First-principles data

Crystal; Symmetry; Case; Theory; Remark; Result
Br1 Cl1 I1 La1; Pm; 3 + 3 superlattice; revTPSS; doubtful; electron band mass 3.18 m₀
Ge4 Po1 S1 Te2; Fmm2; -; HSE; doubtful: it includes the strain energy of another functional's geometry; formation energy from the elements -0.02 eV per atom